ZnPdScF₇ in Pmmm
functional: r2SCAN
net magnetization: 0.00 μ_B/atom

Ni₆Ir in C2
functional: r2SCAN
net magnetization: 0.76 μ_B/atom

RbTlI₂Br₂ in Pnna
functional: HSE06
net magnetization: 0.00 μ_B/atom

Cr3TeSe2 in Cmcm
functional: r2SCAN+rVV10
net magnetization: 2.00 μ_B/atom

ZrRu₂O₆ in Pnnm
functional: r2SCAN
net magnetization: 0.00 μ_B/atom

Zn₂WO₄ in P4₁22
functional: r2SCAN+U
net magnetization: 0.00 μ_B/atom

CaCuVOF6 in Ima2
functional: r2SCAN
net magnetization: 0.00 μ_B/atom

Pd₃AgAuZn₄Al in P4mm
functional: r2SCAN+rVV10
net magnetization: 0.00 μ_B/atom

ordered In₀.₅Ga₂.₅N₂ in Cm
functional: r2SCAN
net magnetization: 0.00 μ_B/atom

In2TiF6 in P-3m1
functional: r2SCAN+U
net magnetization: 0.00 μ_B/atom

La2ZnNiS5 in P21
functional: r2SCAN+rVV10
net magnetization: 0.00 μ_B/atom

TaSiN3 in P21/c
functional: r2SCAN
net magnetization: 0.00 μ_B/atom

Sc₂Au₃P₄ in P4/mmm
functional: r2SCAN+rVV10
net magnetization: 0.00 μ_B/atom

Co₃Si in I4̄
functional: r2SCAN
net magnetization: 1.00 μ_B/atom

Ba₅Sc₂Ru₂O₁₃ in Cmcm
functional: r2SCAN
net magnetization: 0.00 μ_B/atom

Mn₂PdSi in Fm3̄m
functional: r2SCAN
net magnetization: 0.00 μ_B/atom

Ba₅GeN₂ in Pmmn
functional: r2SCAN+rVV10
net magnetization: 0.00 μ_B/atom

Li2Cu2O3 in C2/c
functional: r2SCAN
net magnetization: 0.00 μ_B/atom

Be₄BC₂N in R3̄m
functional: r2SCAN
net magnetization: 0.00 μ_B/atom

In₂WN₂ in Pmm2
functional: r2SCAN
net magnetization: 0.00 μ_B/atom

CsAg2F6 in I422
functional: r2SCAN
net magnetization: 0.00 μ_B/atom

Mn₂PdBi₂ in P3m1
functional: r2SCAN+rVV10
net magnetization: 0.77 μ_B/atom

RaRhCuH₆ in P1
functional: r2SCAN
net magnetization: 0.00 μ_B/atom

Ca3CTe in P-1
functional: r2SCAN
net magnetization: 0.00 μ_B/atom